First-principles data

| Formula | Symmetry | System | Functional | Remark | Result |
|---|---|---|---|---|---|
| Sr5Ga2 | No. 15 | (100)-oriented surface, thickness t = 9.0 Å | GGA-PBEsol | - | computed energy band gap 0.0 eV |
| Ca5Ge3O | No. 69 | substitutional Ga impurity at the Ge site (GaGe) (site 3 of 3), 1 in every 12 substituted | HSE | doubtful: it includes the strain energy of another functional's geometry | substitution energy E_sub 0.2 eV |